Computed values

| Formula | Space group | Method | Remark | LaTl–LaZn mixing energy (Pm-3m endmembers as reference) [meV per atom] |
|---|---|---|---|---|
| La3TlZn2 | P-3m1 | LDA | doubtful: it includes the strain energy of another functional's geometry | 23.08 |